{"formula": "La3AgAl2", "sg": "P4/mmm, #123", "xc": "r2SCAN", "CIELAB lightness L*": 82, "CIELAB a*": 2, "b* value": -1, "metric chroma C*_ab": 2}
{"formula": "C32H16F12N6O4S8Zn", "sg": "P-1", "xc": "r2SCAN+rVV10", "avg. Bader vol. (Zn) [Å3]": 8.7, "avg. Bader vol. (C) [Å3]": 9.1, "avg. Bader vol. (O) [Å3]": 15.5, "avg. Bader vol. (N) [Å3]": 15.2, "avg. Bader vol. (H) [Å3]": 6.0, "avg. Bader vol. (S) [Å3]": 24.8}
{"formula": "Mg4PtSi2", "sg": "R-3m, #166", "xc": "r2SCAN", "5d-projected local density of states at the Fermi level per eV per platinum atom": 0.24, "3p-projected local density of states at the Fermi level per eV per silicon atom": 0.58}
{"formula": "Sr2CuO2(CO3)", "sg": "I4/m, #87", "xc": "HSE06", "largest absolute integrated magnetization in any Cu atomic sphere [μB]": 0.67}
{"formula": "CdZn3Al8S16", "sg": "R3m", "xc": "r2SCAN", "n-type DOS effective mass [m₀]": 0.85, "conduction-band effective DOS at 300 K [cm⁻³]": 2e+19, "energy separation between the two lowest conduction bands [eV]": 0.00, "effective mass (holes) [m₀]": 1.1, "density of states effective mass of holes [m₀]": 5.5, "effective valence band density of states (300 K) [cm⁻³]": 3.2e+20}
{"formula": "sulphur trioxide", "sg": "P21/c, #14", "xc": "r2SCAN+rVV10", "electron effective mass [m₀]": 0.81}
{"formula": "BaB2TeO6", "sg": "R-3", "xc": "r2SCAN", "n(Te 5p) per atom summed over filled states": 1.7, "occupied Te 5p band centre relative to the VBM [eV]": -6.55, "n(O 2p) per atom summed over filled states": 5.0, "occupied O 2p band centre relative to the VBM [eV]": -3.89}
{"formula": "Sc3CoGa5", "sg": "P-62m", "xc": "r2SCAN", "ε_2^inter(3 eV)": 19, "ε_2^inter(5 eV)": 11}